Calculations on chalcopyrite In0.5Ga0.5Sb with Meep, on r2SCAN with the gap of HSE06 yield a wire-grid extinction ratio at 365 nm of 37.9 dB and a wire-grid transmittance at 365 nm of 61 %.
With Meep, on r2SCAN, we obtain for LaW2Al4 [I4/mmm] a wire-grid extinction ratio at 365 nm of 28.4 dB and a wire-grid transmittance at 365 nm of 65 %.
With Meep, on r2SCAN with the gap of HSE06, we obtain for ScHfPt2SnBi [P-4m2] a wire-grid extinction ratio at 365 nm of 43.3 dB and a wire-grid transmittance at 365 nm of 62 %.
With an index that was given by hand, we obtain for half-Heusler ZrNiGe [F-43m] (gap: HSE06, wavelength: 365, period: 100, width: 30, height: 150) (remark: with an index that was given by hand) a wire-grid extinction ratio at 365 nm of 61.1 dB, a wire-grid transmittance at 365 nm of 58 %, a film's refractive index n at 365 nm of 4.00 and a film's extinction coefficient k at 365 nm of 2.38.